First-principles data

Formula & Symmetry & Case & Method & Remark & Result \\
\hline
silicon & - & sulfur-selenium pair (S$_{\mathrm{Si}}$–Se$_{\mathrm{Si}}$), charge 0, C3v symmetry, atom: the defect's S, with 3 Si as neighbours & HSE06 at r2SCAN's lattice & - & single-atom (Einstein) wavenumber (stiffest axis, with all other atoms held, 64-site cell, one k-point) 290 cm-1 \\
aqueous-phase [CrF$_3$(H$_2$O)$_2$]− & - & square pyramidal, quintet & B3LYP-D4/C-PCM with no outer waters & - & highest harmonic wavenumber 3842 cm-1 \\
exposed (100) plane of delta-phase ZnCl$_2$ & - & reaction Zn* + 2 Cl* + 2 H2O(g) → Zn vacancy + Zn(OH)2(g) + 2 HCl(g) at a top Zn atom (originally bonded to 4 Cl), surface unit cell of 1.82 nm² & RPBE//r2SCAN+rVV10 & r2SCAN+rVV10 missed its lab check on which materials etch & overall reaction energy per atom removed 3.02 eV \\
beta-Si3N4 & P63/m & Si on N's site next to Si on N's site, charge -1, spin 1/2, on the N site with 3 Si at a mean 1.73 Å and the N site with 3 Si at a mean 1.73 Å, about C1 symmetry, nucleus: Si with 4 Si at 2.17 to 2.25 Å, part of the defect, 3.31 Å from the atom with the most spin & r2SCAN on HSE06 geometries & this charge is never the stable one & net spin on the atom (in its Voronoi cell) 0.005 electrons \\